DFT results

Cd3HgSe4 in I-42m was studied in hybrid DFT (HSE06), where its calculated direct gap Eg,dir equals 1.037 eV.
Ag₂NbAsO₆ in P1̄, no. 2 was studied in DFT (r2SCAN), where its calculated direct gap Eg,dir equals 2.362 eV.
Within DD-r²SCANH, YPbO₂Cl in I4mm, no. 107 (with the lattice vectors of LaPbO₂Cl) is found to have a calculated direct gap Eg,dir of 5.011 eV.
CsPdBr3 in C2/m was studied in DFT (PBEsol), where its calculated direct gap Eg,dir equals 1.265 eV.